DFT results

According to HSE06 (relaxed in HSE06), interstitial oxygen in low-density amorphous InGaZnO4 (5.24 g/cm³) (peroxide site, bond lengths at q = 0: O(1)–Ga 1.94 Å, O(1)–Ga 1.97 Å, O(2)–Zn 1.97 Å, O(2)–In 2.34 Å) (remark: a learned potential made the glass; not checked against measurements, and a related check on crystals missed; the RPA puts such levels lower in energy; one site in one model; includes a lasting rearrangement of the glass) has a transition level (0/2−) below Ec of 0.91 eV.

At the PBEsol ΔSCF on r²SCAN+rVV10 geometries level, a Cl atom (in CH4Cl2HfN; bonded to Hf; one of 2 alike) of the adsorbed product of the step O-HfCl3* + MeNH2 → O-HfCl2(NHMe)* + HCl (earlier: HfCl4 binds at O-H and loses Cl as HCl) on α-cristobalite SiO2(101) with 4.9 single silanols per nm² (coverage 0.61 per nm²) (remark: not checked against measurements; the product may have lower forms) shows a Cl 2p3/2 binding energy shift relative to Cl bonded to Hf in gas-phase HfCl4 of -1.39 eV.